compound, symmetry, functional, remark, result
CdScGaSe2Te2, "C2, #5", MACE-MPA-0 (machine-learned potential), without LO-TO splitting, ω_max(Γ) 237 cm^-1
BaSrCaS3, "C2/m, #12", HISS, -, polycrystalline longitudinal sound velocity 5.162 km/s; polycrystalline transverse sound velocity 3.011 km/s; Debye temperature from elastic wave velocities 328.8 K